DFT results

| compound | symmetry | case | functional | result |
|---|---|---|---|---|
| CuAuSe3S | P21/m | - | hybrid DFT (HSE06) | lattice thermal conductivity in its best direction at 300 K by the Boltzmann equation in HSE06 4.90 W/(m K) |
| TlCuCd2Sb2Se4S2 | I-4 | temperature: 300 | hybrid DFT (HSE06) | lattice thermal conductivity in its best direction at 300 K by the Boltzmann equation in HSE06 0.28 W/(m K); mean lattice thermal conductivity with one isotope of each element at 300 K by the Boltzmann equation in HSE06 0.24 W/(m K); share of the heat-carrying phonons' scattering that is by four-phonon collisions at 300 K by the Boltzmann equation in HSE06 27.8 %; free path beyond which half of the heat is carried at 300 K by the Boltzmann equation in HSE06 1.9 nm; lattice thermal conductivity along a at 300 K by the Boltzmann equation in HSE06 0.22 W/(m K); lattice thermal conductivity along b at 300 K by the Boltzmann equation in HSE06 0.22 W/(m K) |